First-principles data

Calculations on hexagonal SnTi4MgC2 (space group P-6m2) with r2SCAN yield a spectral reflectance R(λ) at 450 nm of 39 %, a spectral reflectance R(λ) at 550 nm of 46 %, a spectral reflectance R(λ) at 633 nm of 51 % and a spectral reflectance R(λ) at 650 nm of 52 %.
Calculations on tetragonal Pd3MgLa2Ge4 (space group P-4m2) with r2SCAN yield a spectral reflectance R(λ) at 450 nm of 42 %, a spectral reflectance R(λ) at 550 nm of 45 %, a spectral reflectance R(λ) at 633 nm of 48 % and a spectral reflectance R(λ) at 650 nm of 48 %.